Relaxed structures from a DFT study of Al3Sc (Pm-3m); L12 structure, under a constant hydrostatic pressure of 4 GPa, in tension along [111]

They can include metastable forms, forms that only their symmetry keeps from distorting, and reference structures, such as a clean host or a free molecule. Many lattices were held, and may come from another functional.

The crystal (Al3Sc), relaxed in r2SCAN with its tensile strain held at 1% and its other strains free, under a hydrostatic pressure of 4 GPa:
{"group": "R-3m", "cell": {"a": 5.691, "c": 7.05}, "sites": [["Al", "9e", 0, 0.5, 0], ["Sc", "3a", 0, 0, 0]]}

The crystal (Al3Sc), relaxed in r2SCAN with its tensile strain held at 2.5% and its other strains free, under a hydrostatic pressure of 4 GPa:
{"group": "R-3m", "cell": {"a": 5.678, "c": 7.154}, "sites": [["Al", "9e", 0, 0.5, 0], ["Sc", "3a", 0, 0, 0]]}

The crystal (Al3Sc), relaxed in r2SCAN with its tensile strain held at 5% and its other strains free, under a hydrostatic pressure of 4 GPa:
{"group": "R-3m", "cell": {"a": 5.66, "c": 7.329}, "sites": [["Al", "9e", 0, 0.5, 0], ["Sc", "3a", 0, 0, 0]]}

The crystal (Al3Sc), relaxed in r2SCAN with its tensile strain held at 7.5% and its other strains free, under a hydrostatic pressure of 4 GPa:
{"group": "R-3m", "cell": {"a": 5.644, "c": 7.503}, "sites": [["Al", "9e", 0, 0.5, 0], ["Sc", "3a", 0, 0, 0]]}

The crystal (Al3Sc), relaxed in r2SCAN with its tensile strain held at 10% and its other strains free, under a hydrostatic pressure of 4 GPa:
{"group": "R-3m", "cell": {"a": 5.631, "c": 7.678}, "sites": [["Al", "9e", 0, 0.5, 0], ["Sc", "3a", 0, 0, 0]]}

The crystal (Al3Sc), relaxed in r2SCAN with its tensile strain held at 12.5% and its other strains free, under a hydrostatic pressure of 4 GPa:
{"group": "R-3m", "cell": {"a": 5.624, "c": 7.852}, "sites": [["Al", "9e", 0, 0.5, 0], ["Sc", "3a", 0, 0, 0]]}

The crystal (Al3Sc), relaxed in r2SCAN with its tensile strain held at 15% and its other strains free, under a hydrostatic pressure of 4 GPa:
{"group": "R-3m", "cell": {"a": 5.616, "c": 8.027}, "sites": [["Al", "9e", 0, 0.5, 0], ["Sc", "3a", 0, 0, 0]]}

The crystal (Al3Sc), relaxed in r2SCAN with its tensile strain held at 17.5% and its other strains free, under a hydrostatic pressure of 4 GPa:
{"group": "R-3m", "cell": {"a": 5.608, "c": 8.201}, "sites": [["Al", "9e", 0, 0.5, 0], ["Sc", "3a", 0, 0, 0]]}

The crystal (Al3Sc), relaxed in r2SCAN with its tensile strain held at 22.5% and its other strains free, under a hydrostatic pressure of 4 GPa:
{"group": "R-3m", "cell": {"a": 5.594, "c": 8.55}, "sites": [["Al", "9e", 0, 0.5, 0], ["Sc", "3a", 0, 0, 0]]}

The crystal (Al3Sc), relaxed in r2SCAN with its tensile strain held at 25% and its other strains free, under a hydrostatic pressure of 4 GPa:
{"group": "R-3m", "cell": {"a": 5.588, "c": 8.725}, "sites": [["Al", "9e", 0, 0.5, 0], ["Sc", "3a", 0, 0, 0]]}

The crystal (Al3Sc), relaxed in r2SCAN with its tensile strain held at 27.5% and its other strains free, under a hydrostatic pressure of 4 GPa:
{"group": "R-3m", "cell": {"a": 5.586, "c": 8.899}, "sites": [["Al", "9e", 0, 0.5, 0], ["Sc", "3a", 0, 0, 0]]}

The crystal (Al3Sc), relaxed in r2SCAN with its tensile strain held at 30% and its other strains free, under a hydrostatic pressure of 4 GPa:
{"group": "R-3m", "cell": {"a": 5.584, "c": 9.074}, "sites": [["Al", "9e", 0, 0.5, 0], ["Sc", "3a", 0, 0, 0]]}

The crystal (Al3Sc), relaxed in r2SCAN with its tensile strain held at 32.5% and its other strains free, under a hydrostatic pressure of 4 GPa:
{"group": "R-3m", "cell": {"a": 5.581, "c": 9.248}, "sites": [["Al", "9e", 0, 0.5, 0], ["Sc", "3a", 0, 0, 0]]}

The crystal (Al3Sc), relaxed in r2SCAN with its tensile strain held at 20% and its other strains free, under a hydrostatic pressure of 4 GPa:
{"group": "R-3m", "cell": {"a": 5.601, "c": 8.376}, "sites": [["Al", "9e", 0, 0.5, 0], ["Sc", "3a", 0, 0, 0]]}

The crystal (Al3Sc), relaxed in PBEsol with its tensile strain held at 1% and its other strains free, under a hydrostatic pressure of 4 GPa:
{"group": "R-3m", "cell": {"a": 5.675, "c": 7.03}, "sites": [["Al", "9e", 0, 0.5, 0], ["Sc", "3a", 0, 0, 0]]}

The crystal (Al3Sc), relaxed in PBEsol with its tensile strain held at 2.5% and its other strains free, under a hydrostatic pressure of 4 GPa:
{"group": "R-3m", "cell": {"a": 5.662, "c": 7.135}, "sites": [["Al", "9e", 0, 0.5, 0], ["Sc", "3a", 0, 0, 0]]}

The crystal (Al3Sc), relaxed in PBEsol with its tensile strain held at 5% and its other strains free, under a hydrostatic pressure of 4 GPa:
{"group": "R-3m", "cell": {"a": 5.642, "c": 7.309}, "sites": [["Al", "9e", 0, 0.5, 0], ["Sc", "3a", 0, 0, 0]]}

The crystal (Al3Sc), relaxed in PBEsol with its tensile strain held at 7.5% and its other strains free, under a hydrostatic pressure of 4 GPa:
{"group": "R-3m", "cell": {"a": 5.626, "c": 7.483}, "sites": [["Al", "9e", 0, 0.5, 0], ["Sc", "3a", 0, 0, 0]]}

The crystal (Al3Sc), relaxed in PBEsol with its tensile strain held at 10% and its other strains free, under a hydrostatic pressure of 4 GPa:
{"group": "R-3m", "cell": {"a": 5.613, "c": 7.657}, "sites": [["Al", "9e", 0, 0.5, 0], ["Sc", "3a", 0, 0, 0]]}

The crystal (Al3Sc), relaxed in PBEsol with its tensile strain held at 12.5% and its other strains free, under a hydrostatic pressure of 4 GPa:
{"group": "R-3m", "cell": {"a": 5.606, "c": 7.831}, "sites": [["Al", "9e", 0, 0.5, 0], ["Sc", "3a", 0, 0, 0]]}

The crystal (Al3Sc), relaxed in PBEsol with its tensile strain held at 15% and its other strains free, under a hydrostatic pressure of 4 GPa:
{"group": "R-3m", "cell": {"a": 5.598, "c": 8.005}, "sites": [["Al", "9e", 0, 0.5, 0], ["Sc", "3a", 0, 0, 0]]}

The crystal (Al3Sc), relaxed in PBEsol with its tensile strain held at 17.5% and its other strains free, under a hydrostatic pressure of 4 GPa:
{"group": "R-3m", "cell": {"a": 5.589, "c": 8.179}, "sites": [["Al", "9e", 0, 0.5, 0], ["Sc", "3a", 0, 0, 0]]}

The crystal (Al3Sc), relaxed in PBEsol with its tensile strain held at 20% and its other strains free, under a hydrostatic pressure of 4 GPa:
{"group": "R-3m", "cell": {"a": 5.583, "c": 8.353}, "sites": [["Al", "9e", 0, 0.5, 0], ["Sc", "3a", 0, 0, 0]]}

The crystal (Al3Sc), relaxed in PBEsol with its tensile strain held at 22.5% and its other strains free, under a hydrostatic pressure of 4 GPa:
{"group": "R-3m", "cell": {"a": 5.576, "c": 8.527}, "sites": [["Al", "9e", 0, 0.5, 0], ["Sc", "3a", 0, 0, 0]]}

The crystal (Al3Sc), relaxed in PBEsol with its tensile strain held at 25% and its other strains free, under a hydrostatic pressure of 4 GPa:
{"group": "R-3m", "cell": {"a": 5.572, "c": 8.701}, "sites": [["Al", "9e", 0, 0.5, 0], ["Sc", "3a", 0, 0, 0]]}

The crystal (Al3Sc), relaxed in PBEsol with its tensile strain held at 27.5% and its other strains free, under a hydrostatic pressure of 4 GPa:
{"group": "R-3m", "cell": {"a": 5.569, "c": 8.875}, "sites": [["Al", "9e", 0, 0.5, 0], ["Sc", "3a", 0, 0, 0]]}

The crystal (Al3Sc), relaxed in PBEsol with its tensile strain held at 32.5% and its other strains free, under a hydrostatic pressure of 4 GPa:
{"group": "R-3m", "cell": {"a": 5.566, "c": 9.223}, "sites": [["Al", "9e", 0, 0.5, 0], ["Sc", "3a", 0, 0, 0]]}

The crystal (Al3Sc), relaxed in PBEsol with its tensile strain held at 35% and its other strains free, under a hydrostatic pressure of 4 GPa:
{"group": "R-3m", "cell": {"a": 5.562, "c": 9.397}, "sites": [["Al", "9e", 0, 0.5, 0], ["Sc", "3a", 0, 0, 0]]}

The crystal (Al3Sc), relaxed in PBEsol with its tensile strain held at 37.5% and its other strains free, under a hydrostatic pressure of 4 GPa:
{"group": "R-3m", "cell": {"a": 5.562, "c": 9.571}, "sites": [["Al", "9e", 0, 0.5, 0], ["Sc", "3a", 0, 0, 0]]}

The crystal (Al3Sc), relaxed in PBEsol with its tensile strain held at 30% and its other strains free, under a hydrostatic pressure of 4 GPa:
{"group": "R-3m", "cell": {"a": 5.567, "c": 9.049}, "sites": [["Al", "9e", 0, 0.5, 0], ["Sc", "3a", 0, 0, 0]]}

The crystal (Al3Sc), relaxed in RPBE with its tensile strain held at 1% and its other strains free, under a hydrostatic pressure of 4 GPa:
{"group": "R-3m", "cell": {"a": 5.754, "c": 7.13}, "sites": [["Al", "9e", 0, 0.5, 0], ["Sc", "3a", 0, 0, 0]]}

The crystal (Al3Sc), relaxed in RPBE with its tensile strain held at 2.5% and its other strains free, under a hydrostatic pressure of 4 GPa:
{"group": "R-3m", "cell": {"a": 5.741, "c": 7.235}, "sites": [["Al", "9e", 0, 0.5, 0], ["Sc", "3a", 0, 0, 0]]}

The crystal (Al3Sc), relaxed in RPBE with its tensile strain held at 5% and its other strains free, under a hydrostatic pressure of 4 GPa:
{"group": "R-3m", "cell": {"a": 5.72, "c": 7.412}, "sites": [["Al", "9e", 0, 0.5, 0], ["Sc", "3a", 0, 0, 0]]}

The crystal (Al3Sc), relaxed in RPBE with its tensile strain held at 7.5% and its other strains free, under a hydrostatic pressure of 4 GPa:
{"group": "R-3m", "cell": {"a": 5.703, "c": 7.588}, "sites": [["Al", "9e", 0, 0.5, 0], ["Sc", "3a", 0, 0, 0]]}

The crystal (Al3Sc), relaxed in RPBE with its tensile strain held at 10% and its other strains free, under a hydrostatic pressure of 4 GPa:
{"group": "R-3m", "cell": {"a": 5.689, "c": 7.765}, "sites": [["Al", "9e", 0, 0.5, 0], ["Sc", "3a", 0, 0, 0]]}

The crystal (Al3Sc), relaxed in RPBE with its tensile strain held at 12.5% and its other strains free, under a hydrostatic pressure of 4 GPa:
{"group": "R-3m", "cell": {"a": 5.682, "c": 7.941}, "sites": [["Al", "9e", 0, 0.5, 0], ["Sc", "3a", 0, 0, 0]]}

The crystal (Al3Sc), relaxed in RPBE with its tensile strain held at 15% and its other strains free, under a hydrostatic pressure of 4 GPa:
{"group": "R-3m", "cell": {"a": 5.673, "c": 8.118}, "sites": [["Al", "9e", 0, 0.5, 0], ["Sc", "3a", 0, 0, 0]]}

The crystal (Al3Sc), relaxed in RPBE with its tensile strain held at 17.5% and its other strains free, under a hydrostatic pressure of 4 GPa:
{"group": "R-3m", "cell": {"a": 5.663, "c": 8.294}, "sites": [["Al", "9e", 0, 0.5, 0], ["Sc", "3a", 0, 0, 0]]}

The crystal (Al3Sc), relaxed in RPBE with its tensile strain held at 20% and its other strains free, under a hydrostatic pressure of 4 GPa:
{"group": "R-3m", "cell": {"a": 5.656, "c": 8.471}, "sites": [["Al", "9e", 0, 0.5, 0], ["Sc", "3a", 0, 0, 0]]}

The crystal (Al3Sc), relaxed in RPBE with its tensile strain held at 22.5% and its other strains free, under a hydrostatic pressure of 4 GPa:
{"group": "R-3m", "cell": {"a": 5.648, "c": 8.647}, "sites": [["Al", "9e", 0, 0.5, 0], ["Sc", "3a", 0, 0, 0]]}

The crystal (Al3Sc), relaxed in RPBE with its tensile strain held at 25% and its other strains free, under a hydrostatic pressure of 4 GPa:
{"group": "R-3m", "cell": {"a": 5.643, "c": 8.824}, "sites": [["Al", "9e", 0, 0.5, 0], ["Sc", "3a", 0, 0, 0]]}

The crystal (Al3Sc), relaxed in RPBE with its tensile strain held at 27.5% and its other strains free, under a hydrostatic pressure of 4 GPa:
{"group": "R-3m", "cell": {"a": 5.64, "c": 9.0}, "sites": [["Al", "9e", 0, 0.5, 0], ["Sc", "3a", 0, 0, 0]]}

The crystal (Al3Sc), relaxed in RPBE with its tensile strain held at 32.5% and its other strains free, under a hydrostatic pressure of 4 GPa:
{"group": "R-3m", "cell": {"a": 5.636, "c": 9.353}, "sites": [["Al", "9e", 0, 0.5, 0], ["Sc", "3a", 0, 0, 0]]}

The crystal (Al3Sc), relaxed in RPBE with its tensile strain held at 35% and its other strains free, under a hydrostatic pressure of 4 GPa:
{"group": "R-3m", "cell": {"a": 5.631, "c": 9.53}, "sites": [["Al", "9e", 0, 0.5, 0], ["Sc", "3a", 0, 0, 0]]}

The crystal (Al3Sc), relaxed in RPBE with its tensile strain held at 37.5% and its other strains free, under a hydrostatic pressure of 4 GPa:
{"group": "R-3m", "cell": {"a": 5.631, "c": 9.706}, "sites": [["Al", "9e", 0, 0.5, 0], ["Sc", "3a", 0, 0, 0]]}

The crystal (Al3Sc), relaxed in RPBE with its tensile strain held at 30% and its other strains free, under a hydrostatic pressure of 4 GPa:
{"group": "R-3m", "cell": {"a": 5.638, "c": 9.177}, "sites": [["Al", "9e", 0, 0.5, 0], ["Sc", "3a", 0, 0, 0]]}
